Calculated properties

When the gas-phase dissociative electron attachment e⁻ + Zr(vinyl)4 → Zr(vinyl)3⁻ (rearranged) + C2H3 is calculated with ωB97M-V//ωB97X-D3(BJ) (remark: not checked against measurements; a ground state's spin is unsure), the minimum energy thermochemically required for the reaction at 0 K is 2.90 eV. When a single gas-phase pair of neutral Ca and La atoms (classical trajectories on the repulsive branch of the lowest potential curve found, at the stated c.m. energy) is calculated with scalar-relativistic ωB97M-V (remark: not checked against measurements), the σ_m at 100 eV is 4.88 Å², the σ_m at 300 eV is 2.90 Å², the σ_m at 1000 eV is 1.46 Å² and the σ_m at 3000 eV is 0.740 Å². We ran r²SCAN on a Zn atom (bonded to 4 O; 3.97 Å from the defect) at an O vacancy (charge +2; the missing O was bonded to 2 In and 2 Zn; nearest metals Zn at 2.1 Å, In at 2.1 Å, In at 2.5 Å, Zn at 2.7 Å and Zn at 3.3 Å) in amorphous In-Ga-Zn oxide (In:Ga:Zn = 1:1:2) (remark: not checked against measurements; a learned potential made the glass; without the cell's charged background, about 0.2 eV higher per unit of positive charge; with the core hole its sign may differ) and found that its initial-state zinc 1s core-electron binding energy minus its mean value in the film without defects is 0.14 eV and its initial-state contribution to the Zn 1s binding energy shift, referenced to the same atom with no defect present is 0.23 eV. When B interstitial at the (111) intrinsic stacking fault in cubic Rh (rhodium) [Fm-3m] is calculated with PBEsol on r2SCAN geometries (remark: not checked against measurements), the E_seg at the most favorable fault site, negative for attraction to the fault is 0.255 eV and the ΔE_seg (most favorable site near the fault, negative = segregation favored) is 0.019 eV.